Calculated properties

compound & symmetry & functional & D$_{calc}$ [g/cm^3] & energy relative to the most stable decomposition products [meV/atom] \\
\hline
O8 P2 Sr1 V1 Zn1 & #2 & r2SCAN+U & 4.16 & 26 \\